Simulation summary

According to ωB97M-V//ωB97X-D3(BJ), the gas-phase dissociative ionization e⁻ + Ti(MeCp)F3 → TiF3 + MeCp⁺ + 2 e⁻ (remark: not checked against measurements; a ground state's spin is unsure) has a thermochemical onset at 0 K of 11.01 eV.
According to LAK, Hf5 In4 Rh2 [Pbam] (r2SCAN structure, axes c < a < b) has a ballistic-limit conductance per cross-sectional area, current crossing the (001) plane of 0.359 ×10¹⁵ S/m², a ballistic-limit conductance per cross-sectional area, current crossing the (100) plane of 0.125 ×10¹⁵ S/m², a ballistic-limit conductance per cross-sectional area, current crossing the (010) plane of 0.0762 ×10¹⁵ S/m², a ballistic-limit conductance per cross-sectional area, current crossing the (110) plane of 0.119 ×10¹⁵ S/m², a ballistic-limit conductance per cross-sectional area, current crossing the (101) plane of 0.336 ×10¹⁵ S/m² and a ballistic-limit conductance per cross-sectional area, current crossing the (011) plane of 0.353 ×10¹⁵ S/m².